{"formula": "Li2InGaO4", "sg": "P-3m1", "xc": "PBE+D3", "mean electron effective mass [m_e]": 0.32}
{"formula": "Sc₅AlN₆", "sg": "No. 12", "xc": "DFT-PBE", "volume [Å³/atom]": 11.1}
{"formula": "EuTiO₃", "sg": "No. 140", "xc": "DFT-r2SCAN", "remark": "doubtful", "density of states within about 0.4 eV of the Fermi level [states/eV per atom]": 0.830, "spin polarisation near the Fermi level [%]": 74.83}
{"formula": "YCd₂", "sg": "No. 191", "case": "(112̄0) facet, slab thickness = 12.4 Å", "xc": "DFT-PBE", "theoretical band gap [eV]": 0.00}
{"formula": "MgAl", "sg": "No. 227", "case": "(001) facet, slab thickness = 4.2 Å", "xc": "DFT-PBEsol", "surface energy [J/m2]": 0.96}
{"formula": "InAlO₃", "sg": "No. 12", "xc": "DFT-PBEsol", "lowest optical phonon at the zone centre (negative if imaginary) [cm⁻¹]": 77.28}
{"formula": "Sn₃SiGe₅C₉", "sg": "No. 157", "case": "indium dopant on a tin site (In_Sn), substitution level 1/6", "xc": "DFT-PBEsol", "lattice constant a [Å]": 5.755, "lattice constant c [Å]": 8.216, "mean distance from the doped site to its 4 nearest neighbours [Å]": 2.156, "change in volume per atom [%]": 0.023}
{"formula": "HfSnW₂O₁₀", "sg": "No. 6", "xc": "WC", "theoretical band gap [eV]": 1.77}